Calculated properties

Task: estimate the r2SCAN+rVV10 result for Ruddlesden-Popper Sr3Ti2O7 with Sr-site Ca substitution (x = 1/2 per formula unit) (stress-free, space group P1, the ideal Ruddlesden-Popper cell's axes a ≤ b) (remark: this method missed its lab check; the cell is polar, so this may be a frozen ferroelectric's response).
Answer: frequency of the a-polarised soft phonon 107 cm⁻¹, soft TO mode frequency for E ∥ b 142 cm⁻¹, soft TO mode frequency for E ∥ c 204 cm⁻¹, soft-mode fraction of the ionic dielectric constant along a 0.28, fractional soft-mode contribution to ε_ion along b 0.55 and Δε_soft/ε_ion along c 0.25

Q: What does r2SCAN+rVV10 give for BaTiO3 in its perovskite form ((001) film clamped to the lattice of SrMoO3, space group Cm, pseudocubic axes a ≤ b) (remark: this method missed its lab check; the cell is polar, so this may be a frozen ferroelectric's response; r2SCAN+rVV10 missed a lab check of how strain shifts anatase's soft mode)?
A: The frequency of the a-polarised soft phonon is 126 cm⁻¹, the soft TO mode frequency for E ∥ b is 126 cm⁻¹, the soft TO mode frequency for E ∥ c is 152 cm⁻¹, the soft-mode fraction of the ionic dielectric constant along a is 0.60, the fractional soft-mode contribution to ε_ion along b is 0.60 and the Δε_soft/ε_ion along c is 0.22.